{"formula": "Br₃ClI₈", "sg": "P1, #1", "xc": "optB86b-vdW", "calculated Eg [eV]": 0.96}
{"formula": "Li₃PSe₄ (lithium tetraselenophosphate)", "sg": "Pmn2₁, #31", "case": "6 GPa", "xc": "LMBJ", "calculated Eg [eV]": 2.68}
{"formula": "ZnC₄H₄SeS₃", "sg": "P1, #1", "xc": "DFT-r2SCAN", "calculated Eg [eV]": 2.42}
{"formula": "ordered K₀.₅Na₀.₅CdBi", "sg": "P4mm, #99", "xc": "B3LYP", "calculated Eg [eV]": 0.29}
{"formula": "Ba₂Cl₂MgS₂", "sg": "I4/mmm, #139", "xc": "DFT-HSE06", "calculated Eg [eV]": 3.52}
{"formula": "1T-HfS2", "sg": "P-3m1", "case": "+1% biaxial strain in the (0001) plane", "xc": "DFT (LDA)", "calculated Eg [eV]": 0.94, "experimental value": "unstrained HfS2 (P-3m1): band gap = 1.9 eV"}
{"formula": "CNTi₂", "sg": "I4₁/amd, #141", "xc": "DFT-HSE06", "calculated Eg [eV]": 0.00}
{"formula": "CuS₇SnY₃", "sg": "P6₃, #173", "case": "(0001) plane strained biaxially by +3%", "xc": "DFT-HSE06", "calculated Eg [eV]": 2.86}
{"formula": "AuPd₃", "sg": "I4/mmm, #139", "case": "4 GPa", "xc": "DFT-PBEsol", "calculated Eg [eV]": 0.00}
{"formula": "Ag3Cu", "sg": "I4/mmm", "case": "on the lattice of Pd3Cu", "xc": "DFT-HSE06", "calculated Eg [eV]": 0.00}
{"formula": "As₂BaO₁₁Ta₂", "sg": "R3̄m, #166", "case": "under biaxial strain of +2.4% in the (112̄0) plane, other dimensions fixed", "xc": "DFT-PBEsol", "calculated Eg [eV]": 2.65}
{"formula": "ordered Ba₀.₅Sr₀.₅CuAs", "sg": "P3̄m1, #164", "case": "in the BaSrPt₂As₂ lattice", "xc": "optB88-vdW", "calculated Eg [eV]": 0.00}
{"formula": "Cd₅Mg₂Se₇", "sg": "R3m, #160", "xc": "DFT-HSE06", "calculated Eg [eV]": 1.85}
{"formula": "AsGa₃P₂", "sg": "I4̄m2, #119", "xc": "SCAN", "calculated Eg [eV]": 1.72}
{"formula": "MnTi₄", "sg": "I4/m, #87", "case": "in the Ti₄Mo lattice", "xc": "DFT-HSE06", "calculated Eg [eV]": 0.00}
{"formula": "ClF₂K₃", "sg": "P3̄m1, #164", "xc": "WC", "calculated Eg [eV]": 4.76}